Calculated properties

1. ordered Sn$_{0.5}$Si$_{0.125}$Ge$_{0.375}$ (space group Cm), uniaxial [001] strain of +1%, laterally clamped: r2SCAN+rVV10 elastic strain energy 0.996 meV atom⁻¹, σ$_{uniaxial}$ (tensile > 0) 1.125 GPa
2. Mg2Sn2Se3Te (space group Cm), -3% biaxial strain in the (100) plane, other dimensions held: r2SCAN meta-GGA elastic strain energy 14.82 meV atom⁻¹, mean in-plane stress (negative in compression) -3.267 GPa
3. β-HgS (space group F-43m), +0.5% uniaxial strain along [001]: PBEsol+D3 elastic strain energy 0.011 meV atom⁻¹, σ$_{uniaxial}$ (tensile > 0) 0.022 GPa
4. BiSrAsO$_{6}$ (space group P312), biaxial ε$_{∥}$ = +1.2%, (0001) plane: DFT (PBEsol) elastic strain energy 3.378 meV atom⁻¹, mean in-plane stress (negative in compression) 3.145 GPa
5. SrPbHf2O6 (space group Imm2), -2% uniaxial strain along [001]: DFT (PBEsol) elastic strain energy 3.951 meV atom⁻¹, σ$_{uniaxial}$ (tensile > 0) -4.619 GPa
6. MoZnN$_{2}$ (space group P6$_{3}$/mmc), biaxial ε$_{∥}$ = +0.5%, (0001) plane: AM05 elastic strain energy 0.910 meV atom⁻¹, mean in-plane stress (negative in compression) 3.208 GPa
7. HfO$_{2}$ (space group Pmn2$_{1}$), +2.25% shear, axes [100] and [010]: PET-OMat-S+D3(BJ) (machine-learned potential) elastic strain energy 1.549 meV atom⁻¹, shear stress 1.992 GPa
8. ordered PbS$_{0.8}$Te$_{0.2}$ (space group R-3m), biaxial ε$_{∥}$ = -2%, (11-20) plane: r2SCAN meta-GGA elastic strain energy 7.364 meV atom⁻¹, mean in-plane stress (negative in compression) -2.160 GPa